Simulation summary

compound & symmetry & functional & formation energy [eV/atom] & observed \\
\hline
UAsP & P4/nmm & DFT (r2SCAN) & -1.0 & - \\
BaAuBO3 & Cmcm & DFT (r2SCAN) & -2.2 & - \\
tetragonal Nb8Ti5 & I4/m, no. 87 & DFT (PBEsol) & 0.0 & - \\
rock-salt CdS & Fm-3m & r2SCAN+rVV10 & -0.7 & CdS (P63mc): formation enthalpy = -161.97 kJ/mol (298 K) \\
cubic NaCsSiF6 & F-43m, no. 216 & r2SCAN+rVV10 & -3.4 & - \\
triclinic (CH4N2)(C2N2S4) & P1, no. 1 & r2SCAN+D4 & 0.1 & - \\
cubic Rh3Y2La5 & I213, no. 199 & DFT (r2SCAN) & -0.5 & - \\
Ni3PdO4 & Pm-3m & r2SCAN+U & -0.9 & - \\